Calculated properties

Within r2SCAN+U, trigonal CoPt2O6 in #162 is found to have a resistivity times mean free path along worst axis of 158 ×10⁻¹⁶ Ω m² and a spin polarisation of current of -98 %.
Within r2SCAN meta-GGA, hexagonal Ca3MoN3 in #176 is found to have a resistivity times mean free path along worst axis of 85.7 ×10⁻¹⁶ Ω m² and a spin polarisation of current of 64 %.
Within r2SCAN meta-GGA, ZrRu4Si2 in Pnma is found to have a resistivity times mean free path along worst axis of 102 ×10⁻¹⁶ Ω m².
tetragonal CaY2Zn3 in #123 was studied in r2SCAN meta-GGA, where its resistivity times mean free path along worst axis equals 19.2 ×10⁻¹⁶ Ω m².
tetragonal Ti4TaCo5 in #123 was studied in r2SCAN meta-GGA, where its resistivity times mean free path along worst axis equals 18.8 ×10⁻¹⁶ Ω m² and its spin polarisation of current equals 38 %.
hexagonal PuPdGa in #194 was studied in r2SCAN meta-GGA, where its resistivity times mean free path along worst axis equals 39.8 ×10⁻¹⁶ Ω m².
Within r2SCAN meta-GGA, orthorhombic Rh2NiSb in #59 is found to have a resistivity times mean free path along worst axis of 12.7 ×10⁻¹⁶ Ω m² and a spin polarisation of current of 40 %.
hexagonal CaInGa in #187 was studied in r2SCAN meta-GGA, where its resistivity times mean free path along worst axis equals 176 ×10⁻¹⁶ Ω m².
Within r2SCAN meta-GGA, tetragonal Rh2Ir9Pt in #123 is found to have a resistivity times mean free path along worst axis of 4.68 ×10⁻¹⁶ Ω m².
monoclinic La4BiAsTe2 in #10 was studied in r2SCAN+rVV10, where its resistivity times mean free path along worst axis equals 27.1 ×10⁻¹⁶ Ω m².
Within r2SCAN meta-GGA, monoclinic SrHg2Sn2 in #12 is found to have a resistivity times mean free path along worst axis of 52.4 ×10⁻¹⁶ Ω m².
Within r2SCAN meta-GGA, orthorhombic Ta2Rh3Pd3 in #47 is found to have a resistivity times mean free path along worst axis of 26.4 ×10⁻¹⁶ Ω m².